compound, space group, system, functional, result
trigonal MoSnSi, "P3212, No. 153", under biaxial strain of -2% in the (0001) plane, MACE-MPA-0 (machine-learned potential), strain energy 11.14 meV/atom; average in-plane stress (tensile positive) -5.928 GPa
trigonal Mg3Se2Te, "P3m1, No. 156", "+1.5% (0001) biaxial strain, out-of-plane dimension fixed", PET-OMat-S (machine-learned potential), strain energy 3.753 meV/atom; average in-plane stress (tensile positive) 1.323 GPa
NbSSe, P-6m2, +3% uniaxial strain along [0001], PBE+D3(BJ), strain energy 2.650 meV/atom; uniaxial stress (tension positive) 1.527 GPa
rutile SnO2, -, uniaxial [100] strain of +1%, MACE-MPA-0 (machine-learned potential), strain energy 0.480 meV/atom; uniaxial stress (tension positive) 1.230 GPa
tetragonal ScAlN2, "P4/mmm, No. 123", under biaxial strain of -0.8% in the (100) plane, PBE+D2, strain energy 2.209 meV/atom; average in-plane stress (tensile positive) -4.196 GPa
trigonal Li2CuN, "P3m1, No. 156", uniaxial [11-20] strain of +3%, PET-MAD-S 1.6 (machine-learned potential), strain energy 2.798 meV/atom; uniaxial stress (tension positive) 2.759 GPa
h-BN, P63/mmc, +1.2% uniaxial strain along [11-20], DFT (LDA), strain energy 3.004 meV/atom; uniaxial stress (tension positive) 10.26 GPa
Sr2TiCrO6, P4/mmm, "-2.25% biaxial strain in the (001) plane, other dimensions held", PET-OMat-S (machine-learned potential), strain energy 15.01 meV/atom; average in-plane stress (tensile positive) -9.665 GPa
HfSiC2, P3m1, -3% biaxial strain in the (0001) plane, PET-MAD-S 1.6 (machine-learned potential), strain energy 28.57 meV/atom; average in-plane stress (tensile positive) -12.43 GPa
orthorhombic CO2, "Ima2, No. 46", under biaxial strain of -2% in the (010) plane, MACE-MPA-0 (machine-learned potential), strain energy 7.330 meV/atom; average in-plane stress (tensile positive) -6.189 GPa
orthorhombic Ta2O5, "Pmmn, No. 59", "-1.5% (100) biaxial strain, out-of-plane dimension fixed", CHGNet 0.3.0+D3(BJ) (machine-learned potential), strain energy 9.675 meV/atom; average in-plane stress (tensile positive) -6.892 GPa
hexagonal TaMoCo6, "P-6m2, No. 187", under biaxial strain of -0.75% in the (0001) plane, PET-OMat-S (machine-learned potential), strain energy 2.100 meV/atom; average in-plane stress (tensile positive) -3.858 GPa
rhombohedral Fe2Co2Ni, "R3m, No. 160", under biaxial strain of -4.5% in the (0001) plane, MEAM (force field), strain energy 60.01 meV/atom; average in-plane stress (tensile positive) -20.86 GPa
Sr2RuTaO6, P4/mmm, +0.8% biaxial strain in the (001) plane, SevenNet-0 (machine-learned potential), strain energy 1.600 meV/atom; average in-plane stress (tensile positive) 2.407 GPa
trigonal In4Te2SeS, "P3m1, No. 156", under biaxial strain of +0.75% in the (0001) plane, PBE+D3(BJ), strain energy 0.457 meV/atom; average in-plane stress (tensile positive) 0.474 GPa
Bi4NO4Br, C2/m, "-4.5% uniaxial strain along [010], other dimensions held", PET-OMat-S+D3(BJ) (machine-learned potential), strain energy 17.12 meV/atom; uniaxial stress (tension positive) -7.044 GPa